NH2 adlayer on the Si-terminated RhSi(011) surface (MnP-type structure, axes b < a < c), surface cell area 1.58 nm² | rev-vdW-DF2 (remark: the surface itself rearranges; may be far too high, as forms that rebuild the surface were set aside) | WF at 13.9 per nm² 2.40 eV | average Bader charge per adsorbate at a coverage of 13.9 nm⁻² -0.65 e
the asymmetric 40.5° grain boundary (5 -14 3)/(-5 -13 6) (Σ23) in bcc Ta | RPBE (remark: not checked against measurements) | specific grain boundary energy 1.28 J m-2
water attack facilitated by H2SO4(aq) on the SiN_x model cluster Si(NH2)2(OH)-NHSiH3 with rupture of the Si–N bond, with 3 extra water molecules treated explicitly, 1 mol L⁻¹ preassembled etchant, via an associative pathway | PBE0-D3(BJ)/SMD//B3LYP-D4 (remark: this method missed its lab check) | ΔG of the reactant complex vs. separated reactants (25 °C) -36.1 kJ/mol | G_rel of the 1st TS (forming Si–O bond, 25 °C, zero at separated reactants) -21.3 kJ/mol | free energy of intermediate 1 (adduct) at 25 °C with respect to the separated reactants -56.4 kJ/mol | relative free energy at 25 °C of the adduct formed as the second intermediate, with the sum of the isolated reactants set to zero -82.1 kJ/mol | Gibbs energy ΔG of transition state 3 (hydrogen transfer step) with respect to infinitely separated reactants at 25 °C -64.4 kJ/mol | G_rel of the 3rd intermediate (adduct, T = 25 °C, zero at isolated reactants) -70.7 kJ/mol
gas-phase dissociative electron attachment e⁻ + GaCl2(NHtBu) → GaCl(NHtBu)⁻ + Cl | r2SCAN-D4//ωB97X-D3(BJ) (remark: not checked against measurements) | thermodynamic energy threshold E_thr at 0 K 2.05 eV
reaction Cu(dmap)2* → Cu(dmap)* + dmap* on Al-terminated θ-CuAl2(001) precovered with 5.5 CH3 per nm², 1.83 nm² cell, dmap: 1-dimethylamino-2-propoxide | rev-vdW-DF2 (remark: this method missed its lab check on clean surfaces' barriers; the surface itself rearranges; the layer rearranges into a higher form than its reference, and a lower one may exist; it binds differently on the clean surface) | ΔΔE_TS (covered − clean, each vs. gas phase) 1.08 eV
the reaction SiBrCH3* → CH3* + SiBr* on Si-terminated Mo3Si(110) | RPBE//rev-vdW-DF2 | activation energy (Ea) relative to the adsorbed reactant state 1.32 eV
a free-standing (10-10) film of 6 cation layers cut from α (corundum, R-3c) Al2O3, indexed on a 4.8 × 4.8 × 13.0 Å cell, bare | r2SCAN+rVV10 (remark: not checked against measurements; the k-mesh can miss a band edge) | energy from the valence band maximum to the vacuum level (average of both surfaces) 6.89 eV | electron affinity E_vac − EC (avg. of both sides) 2.91 eV | calculated bandgap energy (counting any surface states) 3.98 eV
gaseous BCl(AsH3), name: (arsine)chloroboron | B2GP-PLYP-D3(BJ)//ωB97X-D3(BJ) (remark: not checked against measurements; the neutral has a lower form) | vertical ionisation energy (VIE) 9.08 eV | IP_ad 7.12 eV | electron affinity (adiabatic, anion rearranged) 3.18 eV
Ga2O3 with an amorphous structure, O atom (bonded to 3 Ga; 2.88 Å from the defect) at interstitial H (charge -1; as a hydroxyl; nearest metals Ga at 2.6 Å, Ga at 2.6 Å, Ga at 2.8 Å, Ga at 2.9 Å and Ga at 3.1 Å) | HSE06 on r2SCAN geometries (remark: such values missed their lab check; a learned potential made the glass; metals trap two of the electrons, and in HSE06 such forms are almost never as stable as charge +1; includes a lasting rearrangement of the glass; the sign means little, as η is near 1) | C_Q(¹⁷O) 5.55 MHz
gaseous TiO(OH)⁺, singlet, cation of: hydroxooxotitanium | ωB97X-D3(BJ) | zero point energy (ZPE) 0.459 eV
hexagonal InPdLu in P-62m, no. 189, Fuchs–Sondheimer p = 0, no grain-boundary scattering, averaged over orientations | r2SCAN + a Boltzmann size-effect model (remark: not checked against measurements; its bulk resistivity comes from a calculation that missed its lab check; the phonons aren't converged) | resistivity of a 5 nm wide square wire at 295 K 87.5 micro-ohm cm | resistivity of a 10 nm wide square wire at 295 K 66.3 micro-ohm cm | resistivity of a 20 nm wide square wire at 295 K 55.6 micro-ohm cm | resistivity of a 50 nm wide square wire at 295 K 49.6 micro-ohm cm
polar orthorhombic (Pca21) ZrO2 with Mg on 6.25% of the cation sites and compensating vacancies on 3.12% of the O sites, (001) film at 0% biaxial strain, one quasi-random Zr30Mg2O62 cell, single domain, axis 1 the long one and 3 along the polarization as counted from fluorite | r2SCAN+rVV10 (remark: not checked against measurements; the polar phase is strongly distorted) | piezoelectric strain coefficient d33,f of a clamped thin film, normal to the film plane -0.67 pm/V
a free-standing (0001) film of 10 cation layers cut from wurtzite (P63mc) AlN, 2×2 cell, with 3 × (F⁻ added on the positive face and H⁺ added on the negative face) per 33 Å² cell | r2SCAN+rVV10 (remark: not checked against measurements; sensitive to the arrangement of H) | ΔE_vac (P+ surface minus P− surface) 6.50 eV
short-circuited SrRuO3(001)/wurtzite Al0.67Sc0.33N(0001)/SrRuO3(001) capacitor with RuO2-terminated electrodes, 8 cation planes thick, ordered alloy with zigzag chains of the rarer cation, cubic perovskite SrRuO3 strained to fit the film, single domain, planes counted from the interface that the polarization points away from | r2SCAN+rVV10 (remark: not checked against measurements; the electrode is strained by up to 6.2%; an electrode reconstructed; an interface reacted) | DOS at the Fermi level in cation layer 1 0.026 per eV per cation | DOS at the Fermi level in cation layer 2 0.0036 per eV per cation | DOS at the Fermi level in cation layer 3 0.00081 per eV per cation | DOS at the Fermi level in cation layer 4 0.00016 per eV per cation | DOS at the Fermi level in cation layer 5 0.00011 per eV per cation | DOS at the Fermi level in cation layer 6 0.00053 per eV per cation
ZrCp(NMe2)3 adsorbed on bare Cu2O(111), molecular adsorption, coverage 0.81 nm⁻² | r2SCAN+rVV10 (remark: not checked against measurements; partly dissociated, with a bond stretched by over 18%; distant slab atoms move, so it may depend on the cell's size; the surface is metastable, as it has a lower form) | adsorption energy (negative if bound) -3.20 eV
(CH3)3CN* adlayer on hexagonal MoSi2(10-11) (Si termination), surface cell area 1.07 nm² | RPBE//rev-vdW-DF2 (remark: not checked against measurements; the surface itself rearranges; a forced packing, past saturation; may be far too high, as forms that rebuild the surface were set aside) | E_f/adsorbate (mean) at 5.6 per nm², gas references CH4, NH3 and H2 6.41 eV
cubic cobalt monosilicide (CoSi) in P213, no. 198, O hopping between interstitial positions, highest-energy TS for 3D migration, O coordination: 2 Si + 1 Co | r2SCAN meta-GGA (remark: rough, from a coarse k-mesh) | Ω_rel 11.5 Å^3
clean Al-adatom AlN(0001)-(2×2) surface, neutral B atom on Al's site, 1.00 nm² surface cell | r2SCAN+rVV10 | mean length of the B atom's bonds to the host (in an adatom's place) 2.09 Å | mean length of the B atom's bonds to the host (in the top atomic layer (a site that bears an adatom)) 1.78 Å | mean length of the B atom's bonds to the host (in the top atomic layer (a threefold site)) 1.54 Å | avg. B-host bond length (B in atomic layer 3) 1.66 Å | mean length of the B atom's bonds to the host (in the fifth atomic layer) 1.67 Å
C in Fd-3m, Os on C's site, net spin 0 μB at charge 0 and 1 μB at charge -1 | HISS (remark: such values missed their lab check) | photon energy of vertical emission on electron capture at charge 0, if radiative 0.19 eV | vertical photoionization energy for electron emission from charge state -1 0.83 eV | vertical optical emission energy, defect to valence band, charge -1 before capture 5.19 eV | vertical absorption energy for exciting a valence band electron to the defect at charge 0 5.83 eV
bond scission in a free SiH(SiH3)2 molecule to form SiH3SiH and SiH3 | r2SCAN-D4//ωB97X-D3(BJ) (remark: not checked against measurements) | bond dissociation energy (BDE) at 0 K 2.76 eV
reactant complex of the gas-phase oxidative addition Ru(chd)(CO)2 + Si2H6 → Ru(SiH3)2(chd)(CO)2, singlet; chd: 1,3-cyclohexadiene | ωB97M-V//ωB97X-D3(BJ) (remark: not checked against measurements) | enthalpy relative to the separated reactants at 298 K -119.1 kJ/mol
neutral B atom interacting with a neutral Co atom in vacuum, spin treatment: unrestricted, state: lowest found | scalar-relativistic LDA (remark: unlike r2SCAN's) | number of unpaired electrons (nα − nβ) at r = 1.4 Å 0.00
Pbcn ZrO2 (100) slab in vacuum (6 cation layers), 5.0 × 5.6 × 5.2 Å cell setting, +3% equibiaxial strain, adsorbate-free | r2SCAN+rVV10 (remark: not checked against measurements; the Pbcn crystal isn't quite a minimum) | surface energy (mean of both faces, relative to the equally strained crystal) 1.99 J m-2 | ΔE vs. unstrained bulk m-phase (P21/c) 799.3 meV per cation | size of the vacuum-level shift from one face to the other 0.00 eV
the gas-phase ion-pair formation e⁻ + MnCp(OH) → Mn(OH)⁺ + Cp⁻ + e⁻ | PBE0-D3(BJ)//ωB97X-D3(BJ) (remark: not checked against measurements) | thermodynamic energy threshold E_thr at 0 K 8.93 eV